Simulation summary

gas-phase reaction IrF6 + CH3SH → Ir(CH3S)F5 + HF; PW6B95-D3(BJ)//ωB97X-D3(BJ) (remark: the same calculation in ωB97M-V missed its lab check on transition metals' reaction enthalpies; spin-contaminated; a ground state's spin is unsure; strong spin-orbit coupling is left out); ΔH of reaction at 298 K -121.2 kJ mol⁻¹
AlN(10-10) (clean surface), surface Al atom (bonded to 3 N, and to O of the adsorbate; level with the adsorbate-free surface's top heavy atom; Al-N 1.78 to 1.92 Å, Al-adsorbate O 1.82 Å) beside intact adsorbed W(CO)6, 1.08 nm⁻² coverage; HSE06 ΔSCF on r²SCAN+rVV10 geometries (remark: its lab check passed, but had no case like this; its calibration, in a metal, may not carry over; at best metastable, as a reacted form is lower; a bond of the surface opens); binding energy E_b of the aluminum 2p3/2 level with respect to the vacuum level of the surface without adsorbates (calibrated to one measured line) 77.48 eV
the reaction CH2CHCHC* → CHCHCHC* + H* on Si/Ti-terminated C54-TiSi2(131) (axes a < b < c); rev-vdW-DF2 (remark: not checked against measurements); ΔE_rxn (species adsorbed separately) -0.03 eV
B4 ZnO, Ag–vacancy defect pair (Ag_Zn–V_Zn), charge +1, spin 1, about C1 symmetry, nucleus: O with 3 Zn at 1.92 to 1.93 Å, 3.45 Å from the atom with the most spin; DD-PBE0 on HSE06 geometries (remark: the ground state is unsure); ¹⁷O A_iso -6.13 MHz; anisotropic ¹⁷O hyperfine coupling constant b (A∥ = a + 2b) -4.38 MHz; C_Q(¹⁷O) 2.03 MHz; net unpaired spin inside the atomic Voronoi polyhedron 0.065 electrons